SnSi₅ (Imm2, no. 44), -1% equibiaxial strain in (001) by GW (G₀W₀@PBE) → calculated band gap E_g 0.69 eV
CePdGa₆ (P4/mmm, no. 123) by DFT-PBEsol → calculated band gap E_g 0.00 eV